At the a study of an altermagnet's splitting in HSE06 (with r2SCAN's k-mesh correction) level, KCuMnO₃ (C2/c) (remark: from a coarse k-mesh) shows a HSE06 mean altermagnetic band splitting of 0.177 eV.

According to a test of r2SCAN+U's magnetic order (no splitting calculated), CrCl₂ (Pnnm) has a HSE06 mean altermagnetic band splitting of 0.000 eV.

At the a test of r2SCAN+U's magnetic order (no splitting calculated) level, LiFeSiO4 (Pc) shows a HSE06 mean altermagnetic band splitting of 0.000 eV.

According to a study of an altermagnet's splitting in HSE06 (with r2SCAN+U's k-mesh correction), ScMoO3 (R3c) has a HSE06 mean altermagnetic band splitting of 0.028 eV.

At the a test of r2SCAN+U's magnetic order (no splitting calculated) level, monoclinic BiCrO₃ shows a HSE06 mean altermagnetic band splitting of 0.000 eV.

At the a study of an altermagnet's splitting in HSE06 (with r2SCAN's k-mesh correction) level, PbCu₅O₆ (Imma) (remark: from a coarse k-mesh) shows a HSE06 mean altermagnetic band splitting of 0.008 eV.

At the a test of r2SCAN+U+rVV10's magnetic order (no splitting calculated) level, Cs2CoCl5 (P4/mmm) shows a HSE06 mean altermagnetic band splitting of 0.000 eV.

According to a study of an altermagnet's splitting in HSE06 (with r2SCAN+rVV10's k-mesh correction), CuFe₂O₂F₄ (P2₁/c) (remark: from a coarse k-mesh) has a HSE06 mean altermagnetic band splitting of 0.050 eV.